aqueous cleavage of the Si-O bond of Si(OSiH3)(OH)2-OSiH3 (a cluster model of SiO2) by water (helped by NH4⁺), 3 further explicit waters, etchant at 1 mol/L, associative path | ωB97M-V/SMD//B3LYP-D4 (remark: this method missed its lab check) | electronic energy change on forming the reactant complex from the isolated reactants: -51.3 kJ mol⁻¹ | electronic energy of the first transition state (Si-O bond formation) relative to the separated reactants: -10.2 kJ mol⁻¹ | relative electronic energy of the first intermediate (adduct, separated reactants = 0): -14.0 kJ mol⁻¹ | TS2 electronic energy (H transfer, vs. free reactants): 16.7 kJ mol⁻¹ | ΔE_elec of INT2 (adduct) vs. separated reactants: 4.9 kJ mol⁻¹ | electronic energy ΔE of the third TS (transfer of H) measured from the isolated reactants: 6.3 kJ mol⁻¹
the aqueous cleavage of the Si-H bond of SiH(SiH3)2-H (a cluster model of silicon) by H2F3⁻, 3 further explicit waters, etchant at 1 mol/L, associative path | ωB97M-V/SMD//B3LYP-D4 (remark: this method missed its lab check) | electronic energy change on forming the reactant complex from the isolated reactants: -20.2 kJ mol⁻¹ | electronic energy ΔE of transition state 1 (2 hydrogen transfers and Si–F bond formation) referenced to the free reactants: 15.3 kJ mol⁻¹ | electronic energy of the adduct intermediate relative to the separated reactants: 5.2 kJ mol⁻¹ | electronic energy of the second transition state relative to the separated reactants (Si-H breaks and 2 H transfers): 32.0 kJ/mol | E_elec(PC) rel. to isolated reactants: -80.2 kJ mol⁻¹
H2O2-mediated Y–O bond scission in the Y2O3 model cluster YCl2(H2O)-OY(OH)2(H2O) in water without cleavage of the etchant's O–O bond, 3 further explicit waters, etchant at 1 mol/L, a path on which the metal first binds the new group | ωB97M-V/SMD//B3LYP-D4 (remark: this method missed its lab check; includes the metal's uptake of water; the metal may hold too few waters; forms with a further bridge, which can be much lower, were left out) | electronic energy change on forming the reactant complex from the isolated reactants: -164.0 kJ mol⁻¹ | electronic energy of the first transition state (Y-O bond formation) relative to the separated reactants: -134.8 kJ mol⁻¹ | electronic energy ΔE of intermediate 1 (bond unbroken, new ligand other than H₂O on the metal centre) with respect to the free reactants: -164.7 kJ mol⁻¹ | TS2 electronic energy (H transfer, vs. free reactants): -156.5 kJ mol⁻¹ | electronic energy ΔE of intermediate 2 measured from the isolated reactants, with the bond retained and a new non-aqua ligand on the metal: -185.9 kJ mol⁻¹ | TS3 electronic energy relative to the sum of the isolated reactant energies (2-fold H transfer): -140.9 kJ mol⁻¹
H2O2 oxidation of the Si–H bond of the Si model cluster Si(SiH3)(OH)2–H in water, 3 further explicit waters, etchant at 1 mol/L, multistep oxidation | ωB97M-V/SMD//B3LYP-D4 (remark: this method missed its lab check) | electronic energy change on forming the reactant complex from the isolated reactants: -42.3 kJ mol⁻¹ | TS1 electronic energy relative to infinitely separated reactants (Si-O bond forming, H transferring): 12.6 kJ mol⁻¹ | electronic energy of the adduct intermediate relative to the separated reactants: 11.4 kJ mol⁻¹ | electronic energy of the second transition state relative to the separated reactants (H-O forms, Si-H breaks, O-O breaks and H transfer): 62.0 kJ/mol | E_elec(PC) rel. to isolated reactants: -497.7 kJ mol⁻¹
aqueous cleavage of the Hf-N bond of Hf(NH2)3-NHHf(NH2)3 (a cluster model of a nitrogen-rich nitride of Hf) by HF, 3 further explicit waters, etchant at 1 mol/L, a path on which the metal first binds the new group | ωB97M-V/SMD//B3LYP-D4 (remark: this method missed its lab check; includes the metal's uptake of water; the metal may hold too few waters; forms with a further bridge, which can be much lower, were left out) | electronic energy change on forming the reactant complex from the isolated reactants: -494.3 kJ mol⁻¹ | electronic energy of the first transition state (Hf-F bond formation) relative to the separated reactants: -491.6 kJ mol⁻¹ | electronic energy of the intermediate (bond intact, new non-water ligand on the metal) relative to separated reactants: -560.2 kJ mol⁻¹ | second-step (Hf–N bond scission) transition-state electronic energy relative to the reactants at infinite separation: -507.5 kJ mol⁻¹ | E_elec(PC) rel. to isolated reactants: -517.5 kJ mol⁻¹
aqueous cleavage of the Si-Cl bond of Si(OSiH3)2(OH)-Cl (a cluster model of SiO2 with leftover Cl) by HF, 3 further explicit waters, etchant at 1 mol/L, associative path | ωB97M-V/SMD//B3LYP-D4 (remark: this method missed its lab check) | electronic energy change on forming the reactant complex from the isolated reactants: -35.7 kJ mol⁻¹ | electronic energy ΔE of transition state 1 (2 hydrogen transfers and Si–F bond formation) referenced to the free reactants: -17.5 kJ mol⁻¹ | electronic energy of the adduct intermediate relative to the separated reactants: -47.4 kJ mol⁻¹ | second-step (Si–Cl bond scission) transition-state electronic energy relative to the reactants at infinite separation: -49.4 kJ mol⁻¹ | E_elec(PC) rel. to isolated reactants: -91.0 kJ mol⁻¹
water-induced Si–Si bond scission in the SiH(SiH3)(OH)-SiH3 cluster model of silicon in aqueous solution, 3 further explicit waters, in pure water, associative path | ωB97M-V/SMD//B3LYP-D4 (remark: this method missed its lab check) | electronic energy change on forming the reactant complex from the isolated reactants: -33.3 kJ mol⁻¹ | electronic energy ΔE of transition state 1 (2 hydrogen transfers and Si–O bond formation) referenced to the free reactants: 45.6 kJ mol⁻¹ | relative electronic energy of the first intermediate (adduct, separated reactants = 0): 38.3 kJ mol⁻¹ | electronic energy of TS2 (Si–Si bond cleavage) relative to separated reactants: 53.7 kJ mol⁻¹ | ΔEel(separated reactants → IM2, bond broken and new group on the central atom): 43.0 kJ mol⁻¹ | electronic energy ΔE of the third TS (transfer of H) measured from the isolated reactants: 54.1 kJ mol⁻¹
cleavage of the Ge–Si bond by HF in water for the GeH2(OH)-SiH3 cluster model of SiGe, 3 further explicit waters, etchant at 1 mol/L, direct path with no adduct | ωB97M-V/SMD//B3LYP-D4 (remark: this method missed its lab check) | electronic energy change on forming the reactant complex from the isolated reactants: -31.8 kJ mol⁻¹ | electronic energy of the transition state relative to the separated reactants (Ge-F forms, Ge-Si breaks and 4 H transfers): 118.8 kJ/mol | E_elec(PC) rel. to isolated reactants: -60.5 kJ mol⁻¹
the aqueous cleavage of the Si-O bond of Si(OH)2F-OSi(OH)3 (a cluster model of SiO2) by H2SO4, 3 further explicit waters, etchant at 1 mol/L, its parts already together, associative path | ωB97M-V/SMD//B3LYP-D4 (remark: this method missed its lab check) | electronic energy change on forming the reactant complex from the isolated reactants: -73.6 kJ mol⁻¹ | TS1 electronic energy relative to infinitely separated reactants (Si-O bond forming, H transferring): -34.9 kJ mol⁻¹ | relative electronic energy of the first intermediate (adduct, separated reactants = 0): -41.0 kJ mol⁻¹ | TS2 electronic energy (H transfer, vs. free reactants): -8.8 kJ mol⁻¹ | ΔE_elec of INT2 (adduct) vs. separated reactants: -14.6 kJ mol⁻¹ | relative electronic energy of TS3 (Si-O scission, separated reactants set to zero): -10.2 kJ mol⁻¹
aqueous cleavage of the Al-O bond of Al(OH)2(H2O)-OSi(OH)3 (a cluster model of a silicate of Al) by two HF, 3 further explicit waters, etchant at 1 mol/L, its parts already together, a path on which the metal first binds the new group | ωB97M-V/SMD//B3LYP-D4 (remark: this method missed its lab check; includes the metal's uptake of water; the metal may hold too few waters; forms with a further bridge, which can be much lower, were left out) | electronic energy change on forming the reactant complex from the isolated reactants: -84.5 kJ mol⁻¹ | TS1 electronic energy relative to infinitely separated reactants (Al-F bond forming, H transferring): -70.8 kJ mol⁻¹ | electronic energy ΔE of intermediate 1 (bond unbroken, new ligand other than H₂O on the metal centre) with respect to the free reactants: -148.5 kJ mol⁻¹ | ΔE‡_elec (separated reactants → TS2, Al–F bond formation): -126.8 kJ mol⁻¹ | electronic energy ΔE of intermediate 2 measured from the isolated reactants, with the bond retained and a new non-aqua ligand on the metal: -186.7 kJ mol⁻¹ | TS3 electronic energy relative to the sum of the isolated reactant energies (2-fold H transfer): -127.6 kJ mol⁻¹
aqueous cleavage of the Si-N bond of SiF-NH at a corner of the cage Si4(NH)6, whose other corners bear H (a cluster model of silicon nitride) by acid hydrolysis with H3O⁺, 3 further explicit waters, etchant at 1 mol/L, associative path | ωB97M-V/SMD//B3LYP-D4 (remark: this method missed its lab check) | electronic energy change on forming the reactant complex from the isolated reactants: -62.2 kJ mol⁻¹ | electronic energy of the first transition state (Si-O bond formation) relative to the separated reactants: -62.0 kJ mol⁻¹ | electronic energy of the adduct intermediate relative to the separated reactants: -88.2 kJ mol⁻¹ | ΔEel(TS2, Si–N cleavage + 3 H transfers) vs. separated reactants: -76.6 kJ mol⁻¹ | E_elec(PC) rel. to isolated reactants: -195.1 kJ mol⁻¹
the aqueous cleavage of the Ge-H bond of GeH2(SiH3)-H (a cluster model of SiGe) by OH⁻, 3 further explicit waters, etchant at 1 mol/L, direct path with no adduct | ωB97M-V/SMD//B3LYP-D4 (remark: this method missed its lab check) | electronic energy change on forming the reactant complex from the isolated reactants: -17.8 kJ mol⁻¹ | electronic energy of the reaction intermediate (bond broken, new group bound to the centre) relative to the isolated reactants: 59.9 kJ mol⁻¹ | TS2 electronic energy (H transfer, vs. free reactants): 71.7 kJ mol⁻¹ | E_elec(PC) rel. to isolated reactants: -5.4 kJ mol⁻¹
hydrolytic cleavage of the silicon–carbon bond in SiF3-CH2SiH3 (a molecular model for SiC or SiCO) by H3O⁺ in aqueous acid, 3 further explicit waters, etchant at 1 mol/L, associative path | ωB97M-V/SMD//B3LYP-D4 (remark: this method missed its lab check; probably too high, as the hydronium must stay beside the bond) | electronic energy change on forming the reactant complex from the isolated reactants: -19.3 kJ mol⁻¹ | electronic energy of the adduct intermediate relative to the separated reactants: -11.5 kJ mol⁻¹ | electronic energy of the second transition state relative to the separated reactants (Si-O forms, Si-C breaks and 3 H transfers): 114.2 kJ/mol | E_elec(PC) rel. to isolated reactants: -83.7 kJ mol⁻¹
the aqueous cleavage of the Si-O bond of Si(OH)2F-OSi(OH)3 (a cluster model of SiO2) by HF2⁻, 3 further explicit waters, etchant at 1 mol/L, associative path | ωB97M-V/SMD//B3LYP-D4 (remark: this method missed its lab check) | electronic energy change on forming the reactant complex from the isolated reactants: -87.2 kJ mol⁻¹ | TS1 electronic energy relative to infinitely separated reactants (Si-F bond forming, H transferring): -59.3 kJ mol⁻¹ | relative electronic energy of the first intermediate (adduct, separated reactants = 0): -85.9 kJ mol⁻¹ | TS2 electronic energy (H transfer, vs. free reactants): -63.5 kJ mol⁻¹ | ΔE_elec of INT2 (adduct) vs. separated reactants: -61.7 kJ mol⁻¹ | relative electronic energy of TS3 (Si-O scission, separated reactants set to zero): -54.0 kJ mol⁻¹
Al–O bond cleavage in Al(OH)2(H2O)-OAl(OH)2(H2O) (a cluster model of Al2O3) by OH⁻ in aqueous solution, 3 further explicit waters, etchant at 1 mol/L, hydrolysis | ωB97M-V/SMD//B3LYP-D4 (remark: this method missed its lab check; includes the metal's uptake of water; the metal may hold too few waters; forms with a further bridge, which can be much lower, were left out) | electronic energy change on forming the reactant complex from the isolated reactants: -152.5 kJ mol⁻¹ | classical barrier height for Al–O bond rupture relative to separated reactants: -122.3 kJ mol⁻¹ | E_elec(PC) rel. to isolated reactants: -135.0 kJ mol⁻¹
cleavage of the In–As bond by HBr in water for the In(OH)2(H2O)-AsH2 cluster model of InAs, 3 further explicit waters, etchant at 1 mol/L, its parts already together, a path on which the metal first binds the new group | ωB97M-V/SMD//B3LYP-D4 (remark: this method missed its lab check; includes the metal's uptake of water; the metal may hold too few waters) | electronic energy change on forming the reactant complex from the isolated reactants: -129.9 kJ mol⁻¹ | electronic energy of the first transition state (In-Br bond formation) relative to the separated reactants: -113.8 kJ mol⁻¹ | electronic energy ΔE of intermediate 1 (bond unbroken, new ligand other than H₂O on the metal centre) with respect to the free reactants: -136.9 kJ mol⁻¹ | TS2 electronic energy (3 × H transfer, vs. free reactants): -29.0 kJ mol⁻¹ | electronic energy ΔE of intermediate 2 measured from the isolated reactants, with the bond retained and a new non-aqua ligand on the metal: -84.5 kJ mol⁻¹ | relative electronic energy of TS3 (In-As scission, separated reactants set to zero): -63.7 kJ mol⁻¹
cleavage of the Ge–H bond in the SiGe cluster model Ge(GeH3)2(SiH3)–H by HF in aqueous solution, 3 further explicit waters, etchant at 1 mol/L, direct path with no adduct | ωB97M-V/SMD//B3LYP-D4 (remark: this method missed its lab check) | electronic energy change on forming the reactant complex from the isolated reactants: -24.8 kJ mol⁻¹ | electronic energy of the transition state relative to the separated reactants (Ge-F forms, Ge-H breaks and H transfer): 107.4 kJ/mol | E_elec(PC) rel. to isolated reactants: -3.9 kJ mol⁻¹
cleavage of the Si–Sn bond by HF in water for the SiH2(OH)-SnH3 cluster model of SiGeSn, 3 further explicit waters, etchant at 1 mol/L, associative path | ωB97M-V/SMD//B3LYP-D4 (remark: this method missed its lab check) | electronic energy change on forming the reactant complex from the isolated reactants: -30.7 kJ mol⁻¹ | electronic energy ΔE of transition state 1 (2 hydrogen transfers and Si–F bond formation) referenced to the free reactants: -0.8 kJ mol⁻¹ | relative electronic energy of the first intermediate (adduct, separated reactants = 0): -6.1 kJ mol⁻¹ | TS2 electronic energy (2 × H transfer, vs. free reactants): -4.6 kJ mol⁻¹ | ΔE_elec of INT2 (adduct) vs. separated reactants: -48.5 kJ mol⁻¹ | electronic energy of the third transition state (Si–Sn bond breaking with hydrogen transfer) with respect to the isolated reactants: -4.1 kJ mol⁻¹
the aqueous cleavage of the Si-Cl bond of Si(OSiH3)(OH)2-Cl (a cluster model of SiO2 with leftover Cl) by water (helped by HF), 3 further explicit waters, etchant at 1 mol/L, associative path | ωB97M-V/SMD//B3LYP-D4 (remark: this method missed its lab check) | electronic energy change on forming the reactant complex from the isolated reactants: -48.4 kJ mol⁻¹ | TS1 electronic energy relative to infinitely separated reactants (Si-O bond forming, H transferring): -20.7 kJ mol⁻¹ | electronic energy of the adduct intermediate relative to the separated reactants: -39.5 kJ mol⁻¹ | electronic energy of the second transition state (Si–Cl bond breaking with hydrogen transfer) with respect to the isolated reactants: -37.0 kJ mol⁻¹ | E_elec(PC) rel. to isolated reactants: -72.7 kJ mol⁻¹
oxidative attack by H2O2 on the Ge–H bond of Ge(OH)3-H in water, 3 further explicit waters, etchant at 1 mol/L, multistep oxidation | ωB97M-V/SMD//B3LYP-D4 (remark: this method missed its lab check) | electronic energy change on forming the reactant complex from the isolated reactants: -41.6 kJ mol⁻¹ | electronic energy ΔE of transition state 1 (2 hydrogen transfers and Ge–O bond formation) referenced to the free reactants: 23.7 kJ mol⁻¹ | electronic energy of the adduct intermediate relative to the separated reactants: 8.6 kJ mol⁻¹ | E_elec(PC) rel. to isolated reactants: -422.8 kJ mol⁻¹
the aqueous cleavage of the Hf-O bond of Hf(OH)2F-OHf(OH)3 (a cluster model of HfO2) by HCl, 3 further explicit waters, etchant at 1 mol/L, its parts already together, a path on which the metal first binds the new group | ωB97M-V/SMD//B3LYP-D4 (remark: this method missed its lab check; includes the metal's uptake of water; the metal may hold too few waters; forms with a further bridge, which can be much lower, were left out) | electronic energy change on forming the reactant complex from the isolated reactants: -193.9 kJ mol⁻¹ | electronic energy of the first transition state (Hf-Cl bond formation) relative to the separated reactants: -179.6 kJ mol⁻¹ | electronic energy of the intermediate (bond intact, new non-water ligand on the metal) relative to separated reactants: -219.5 kJ mol⁻¹ | second-step (Hf–O bond scission) transition-state electronic energy relative to the reactants at infinite separation: -157.4 kJ mol⁻¹ | E_elec(PC) rel. to isolated reactants: -170.6 kJ mol⁻¹
cleavage of the Si–O bond in Si(OH)3-OH by aqueous HF2⁻, 3 further explicit waters, etchant at 1 mol/L, associative path | ωB97M-V/SMD//B3LYP-D4 (remark: this method missed its lab check) | electronic energy change on forming the reactant complex from the isolated reactants: -63.2 kJ mol⁻¹ | TS1 electronic energy relative to infinitely separated reactants (Si-F bond forming, H transferring): -16.5 kJ mol⁻¹ | relative electronic energy of the first intermediate (adduct, separated reactants = 0): -44.1 kJ mol⁻¹ | TS2 electronic energy (2 × H transfer, vs. free reactants): -28.9 kJ mol⁻¹ | ΔE_elec of INT2 (adduct) vs. separated reactants: -49.5 kJ mol⁻¹ | relative electronic energy of TS3 (Si-O scission, separated reactants set to zero): -39.8 kJ mol⁻¹
Ga–O bond cleavage in the gallium silicate cluster model [Ga(OH)3–OSi(OH)3]⁻ by aqueous HCl, 3 further explicit waters, etchant at 1 mol/L, its parts already together, a path on which the metal first binds the new group | ωB97M-V/SMD//B3LYP-D4 (remark: this method missed its lab check; includes the metal's uptake of water; the metal may hold too few waters; forms with a further bridge, which can be much lower, were left out) | electronic energy change on forming the reactant complex from the isolated reactants: -100.0 kJ mol⁻¹ | electronic energy of the intermediate (bond intact, new non-water ligand on the metal) relative to separated reactants: -116.4 kJ mol⁻¹ | electronic energy of the second transition state (Ga–O bond breaking with hydrogen transfer) with respect to the isolated reactants: -59.4 kJ mol⁻¹ | E_elec(PC) rel. to isolated reactants: -101.0 kJ mol⁻¹
Hf–O bond rupture upon HF2⁻ attack on the Hf-silicate model compound HfF3-OSi(OH)3 in aqueous media, 3 further explicit waters, etchant at 1 mol/L, a path on which the metal first binds the new group | ωB97M-V/SMD//B3LYP-D4 (remark: this method missed its lab check; includes the metal's uptake of water; the metal may hold too few waters; forms with a further bridge, which can be much lower, were left out) | electronic energy change on forming the reactant complex from the isolated reactants: -174.5 kJ mol⁻¹ | electronic energy of the first transition state (Hf-F bond formation) relative to the separated reactants: -139.5 kJ mol⁻¹ | electronic energy ΔE of intermediate 1 (bond unbroken, new ligand other than H₂O on the metal centre) with respect to the free reactants: -193.8 kJ mol⁻¹ | TS2 electronic energy (H transfer, vs. free reactants): -176.7 kJ mol⁻¹ | electronic energy ΔE of intermediate 2 measured from the isolated reactants, with the bond retained and a new non-aqua ligand on the metal: -181.7 kJ mol⁻¹ | relative electronic energy of TS3 (Hf-O scission, separated reactants set to zero): -154.5 kJ mol⁻¹